{"formula": "GaMe3 adsorbed on fluorinated α-Al2O3(0001), with 5.1 terminal F and 5.1 bridging F per nm²", "case": "coverage 0.73 × 10¹⁴ cm⁻², molecular state", "xc": "r2SCAN+rVV10", "remark": "partly dissociated, with a bond stretched by over 18%; at best metastable, as a reacted form is lower in r2SCAN+rVV10; a bond of the surface opens", "net Bader charge on the adsorbate [e]": 0.09, "vacuum level shift on adsorption [eV]": -1.64}
{"formula": "CH₂ adsorbed on the Si-terminated CoSi₂(111) surface pre-covered by 2.7 Co nm⁻²", "case": "1.12 nm² surface supercell", "xc": "rev-vdW-DF2", "net Bader charge on the adsorbate [e]": -0.88, "work function change on adsorption [eV]": -0.10, "highest harmonic wavenumber of the adsorbate [cm-1]": 3036}
{"formula": "adsorbed CH₂CH₂I on Mo(110) with preadsorbed Br at 5.3 atoms/nm²", "case": "1.12 nm² surface supercell", "xc": "rev-vdW-DF2", "remark": "the layer rearranges into a higher form than its reference, and a lower one may exist; an adsorbed state may be short-lived", "net Bader charge on the adsorbate [e]": -0.44, "work function change on adsorption [eV]": -0.38, "highest harmonic wavenumber of the adsorbate [cm-1]": 3039}
{"formula": "Si₂Cl₆ on Si-terminated TaSi₂(101̄2) with a preadsorbed CH₃O density of 6.5 × 10¹⁴ cm⁻²", "case": "1.53 nm² surface supercell", "xc": "rev-vdW-DF2", "net Bader charge on the adsorbate [e]": 0.00, "work function change on adsorption [eV]": 0.07, "highest harmonic wavenumber of the adsorbate [cm-1]": 594}
{"formula": "HCO adsorbed on Ru(0001) already carrying 2.0 CH₂CHCHCH₂ adsorbates per square nanometre", "case": "1.02 nm² surface supercell", "xc": "rev-vdW-DF2", "remark": "an adsorbed state may be short-lived", "net Bader charge on the adsorbate [e]": -0.67, "work function change on adsorption [eV]": 0.02, "highest harmonic wavenumber of the adsorbate [cm-1]": 2847}
{"formula": "cyclo[CH2CH2CH2CH2CH] adsorbed on Al/Cu-terminated η2-CuAl(001) (axes b < c < a)", "xc": "rev-vdW-DF2", "net Bader charge on the adsorbate [e]": -0.76, "work function change on adsorption (one adsorbate per 1.23 nm²) [eV]": -0.15, "highest harmonic wavenumber of the adsorbate [cm-1]": 2988}
{"formula": "IrCl(CO)₃ adsorbed on Si-terminated IrSi(011) (b < a < c) precovered with 7.6 Si nm⁻²", "case": "1.57 nm² surface supercell", "xc": "rev-vdW-DF2", "remark": "an adsorbed state may be short-lived; it may split as it lands", "net Bader charge on the adsorbate [e]": -2.57, "work function change on adsorption [eV]": 0.14, "highest harmonic wavenumber of the adsorbate [cm-1]": 2049}
{"formula": "adsorbed Si₂H₆ on Ir(111) with preadsorbed Cl at 7.8 atoms/nm²", "case": "1.03 nm² surface supercell", "xc": "rev-vdW-DF2", "remark": "the layer rearranges into a higher form than its reference, and a lower one may exist; a pose with a barely broken bond is lower; an adsorbed state may be short-lived; it may split as it lands; the search may have missed a lower arrangement of the layer", "net Bader charge on the adsorbate [e]": 0.40, "work function change on adsorption [eV]": -0.21, "highest harmonic wavenumber of the adsorbate [cm-1]": 2193}
{"formula": "CH₄ on clean Ni(100)", "case": "coverage 1.04 × 10¹⁴ cm⁻², molecular state", "xc": "r2SCAN+rVV10", "net Bader charge on the adsorbate [e]": -0.01, "work function change on adsorption [eV]": -0.46, "magnitude of the adsorbate's Hirshfeld spin moment [μB]": 0.01}
{"formula": "atomic Si adsorbed on Al/Cu-terminated θ-CuAl2(101)", "xc": "rev-vdW-DF2", "net Bader charge on the adsorbate [e]": -1.30, "work function change on adsorption (one adsorbate per 1.41 nm²) [eV]": -0.04, "highest harmonic wavenumber of the adsorbate [cm-1]": 269}
{"formula": "CH3N(CH2)CH2CH2N(CH3)CH3 adsorbed on Al-terminated Ni2Al3(10-11)", "xc": "rev-vdW-DF2", "net Bader charge on the adsorbate [e]": -1.02, "work function change on adsorption (one adsorbate per 1.21 nm²) [eV]": -1.21, "highest harmonic wavenumber of the adsorbate [cm-1]": 3016}
{"formula": "(CH₃)₂NNH₂ adsorbed on Rh(111) already carrying 9.9 CO adsorbates per square nanometre", "case": "1.01 nm² surface supercell", "xc": "rev-vdW-DF2", "net Bader charge on the adsorbate [e]": 0.49, "work function change on adsorption [eV]": -0.95, "highest harmonic wavenumber of the adsorbate [cm-1]": 3276}
{"formula": "EtOH adsorbed on graphite(0001)", "case": "coverage 0.77 per nm², intact", "xc": "r2SCAN+rVV10", "net Bader charge on the adsorbate [e]": -0.01, "work function change on adsorption [eV]": 0.25}
{"formula": "SiH3Cl adsorbed on Si-terminated MnP-type RhSi(011) (axes b < a < c) precovered with 4.4 PF3 per nm²", "case": "1.58 nm² surface supercell", "xc": "rev-vdW-DF2", "remark": "an adsorbed state may be short-lived", "net Bader charge on the adsorbate [e]": 0.03, "work function change on adsorption [eV]": -0.30, "highest harmonic wavenumber of the adsorbate [cm-1]": 2204}
{"formula": "MoO₂Cl₂ adsorbed on the Si-terminated Mo₃Si(110) surface pre-covered by 11.8 O nm⁻²", "case": "1.35 nm² surface supercell", "xc": "rev-vdW-DF2", "remark": "the surface itself rearranges; the layer rearranges into a higher form than its reference, and a lower one may exist; it may split as it lands; the layer has a lower arrangement that the search missed", "net Bader charge on the adsorbate [e]": -1.56, "work function change on adsorption [eV]": 0.03, "highest harmonic wavenumber of the adsorbate [cm-1]": 985}
{"formula": "CF₂ on hydroxylated m-ZrO₂(1̄11) (2.3 terminal OH, 2.3 bridging OH, 2.3 H₂O per nm²)", "case": "coverage 0.75 × 10¹⁴ cm⁻², molecular state", "xc": "r2SCAN+rVV10", "remark": "at best metastable, as a reacted form is lower in r2SCAN+rVV10; a bond of the surface opens", "net Bader charge on the adsorbate [e]": -0.07, "vacuum level shift on adsorption [eV]": 0.23}
{"formula": "CH₄ adsorbed on fluorinated bixbyite In₂O₃(111) with 10.1 F per nm²", "case": "coverage 0.56 × 10¹⁴ cm⁻², molecular state", "xc": "r2SCAN+rVV10", "remark": "one of several forms of this termination", "net Bader charge on the adsorbate [e]": 0.04, "vacuum level shift on adsorption [eV]": -0.13}
{"formula": "SiH(NMe2)3 adsorbed on hydroxylated rutile SnO2(110), with 4.7 terminal OH and 4.7 bridging OH per nm²", "case": "coverage 0.78 × 10¹⁴ cm⁻², molecular state", "xc": "r2SCAN+rVV10", "remark": "at best metastable, as a reacted form is lower in r2SCAN+rVV10", "net Bader charge on the adsorbate [e]": 0.08, "vacuum level shift on adsorption [eV]": -0.43}
{"formula": "SiH2I2 adsorbed on Si-terminated NbSi2(10-12) precovered with 7.8 CH3O per nm²", "case": "1.53 nm² cell", "xc": "rev-vdW-DF2", "remark": "the surface itself rearranges; it may split as it lands", "net Bader charge on the adsorbate [e]": -0.01, "work function change on adsorption [eV]": 0.14, "highest harmonic wavenumber of the adsorbate [cm-1]": 2188}
{"formula": "atomic H adsorbed on Si-terminated C54-TiSi2(111) precovered with 5.9 I per nm²", "case": "1.36 nm² surface supercell", "xc": "rev-vdW-DF2", "remark": "the surface itself rearranges; the layer has a lower arrangement that the search missed", "net Bader charge on the adsorbate [e]": -0.62, "work function change on adsorption [eV]": -0.11, "highest harmonic wavenumber of the adsorbate [cm-1]": 2019}
{"formula": "H₂ on Al-terminated RuAl(100) with a preadsorbed CH₃ density of 7.4 × 10¹⁴ cm⁻²", "case": "1.07 nm² surface supercell", "xc": "rev-vdW-DF2", "remark": "a stray imaginary mode, so a lower structure may lie near", "net Bader charge on the adsorbate [e]": 0.00, "work function change on adsorption [eV]": -0.01, "highest harmonic wavenumber of the adsorbate [cm-1]": 4288}
{"formula": "HCOOH on the 2×1 Ge(100) surface, each dimer half OH- and half H-terminated, with the OH ends all on one side of the row", "case": "coverage 0.78 × 10¹⁴ cm⁻², molecular state", "xc": "r2SCAN+rVV10", "net Bader charge on the adsorbate [e]": -0.05, "vacuum level shift on adsorption [eV]": -0.07}
{"formula": "AlEt3 adsorbed on fluorinated bixbyite Y2O3(111), with 3.1 bridging F per nm²", "case": "coverage 0.52 × 10¹⁴ cm⁻², molecular state", "xc": "r2SCAN+rVV10", "net Bader charge on the adsorbate [e]": 0.03, "vacuum level shift on adsorption [eV]": 0.22}
{"formula": "adsorbed Cl atom on the Si-terminated NiSi₂(111) surface precovered with 15.6 Ni atoms/nm²", "case": "1.15 nm² surface supercell", "xc": "rev-vdW-DF2", "net Bader charge on the adsorbate [e]": -0.51, "work function change on adsorption [eV]": 0.20, "highest harmonic wavenumber of the adsorbate [cm-1]": 202}
{"formula": "adsorbed Ta atom on the Al-terminated Al₃Ta(110) surface precovered with 8.6 F atoms/nm²", "case": "1.4 nm² surface supercell", "xc": "rev-vdW-DF2", "remark": "the surface itself rearranges", "net Bader charge on the adsorbate [e]": 0.67, "work function change on adsorption [eV]": -0.40, "highest harmonic wavenumber of the adsorbate [cm-1]": 177}
{"formula": "trisilylamine adsorbed on bare wurtzite ZnO(10-10)", "case": "coverage 0.75 per nm², intact", "xc": "r2SCAN+rVV10", "remark": "at best metastable, as a reacted form is lower in r2SCAN+rVV10", "net Bader charge on the adsorbate [e]": 0.13, "vacuum level shift on adsorption [eV]": -0.44}
{"formula": "AlCl on Al/Rh-terminated RhAl(110) with 7.9 preadsorbed P atoms/nm²", "case": "1.01 nm² surface supercell", "xc": "rev-vdW-DF2", "remark": "the surface itself rearranges; the layer rearranges into a lower form than its reference; the search may have missed a lower arrangement of the layer", "net Bader charge on the adsorbate [e]": 1.25, "work function change on adsorption [eV]": 0.30, "highest harmonic wavenumber of the adsorbate [cm-1]": 494}
{"formula": "RuO₄ on fluorinated TiO₂(101) (anatase) carrying 5.2 terminal F and 5.2 bridging F per square nanometre", "case": "coverage 0.86 × 10¹⁴ cm⁻², molecular state", "xc": "r2SCAN+rVV10", "net Bader charge on the adsorbate [e]": 0.01, "vacuum level shift on adsorption [eV]": -0.04}
{"formula": "InMe3 adsorbed on Si(111), with one F on each top Si atom", "case": "coverage 0.87 × 10¹⁴ cm⁻², molecular state", "xc": "r2SCAN+rVV10", "remark": "an idealized termination", "net Bader charge on the adsorbate [e]": 0.03, "vacuum level shift on adsorption [eV]": 0.11}
{"formula": "Mo(CO)₆ on clean Cu(100)", "case": "coverage 0.99 × 10¹⁴ cm⁻², molecular state", "xc": "r2SCAN+rVV10", "remark": "at best metastable, as a reacted form is lower in r2SCAN+rVV10", "net Bader charge on the adsorbate [e]": -1.04, "work function change on adsorption [eV]": 0.04}
{"formula": "CHCCHCHCC on Al-terminated ZrAl₃(110) with the ZrAl₃-type (D0₂₃) structure", "xc": "rev-vdW-DF2", "net Bader charge on the adsorbate [e]": -4.66, "work function change on adsorption (one adsorbate per 1.47 nm²) [eV]": -0.02, "highest harmonic wavenumber of the adsorbate [cm-1]": 3023}
{"formula": "GaMe3 adsorbed on α-cristobalite SiO2(101) with 4.9 NH2 per nm²", "case": "coverage 0.61 per nm², intact", "xc": "r2SCAN+rVV10", "remark": "the surface is metastable, as it has a lower form", "net Bader charge on the adsorbate [e]": -0.10, "vacuum level shift on adsorption [eV]": 0.85}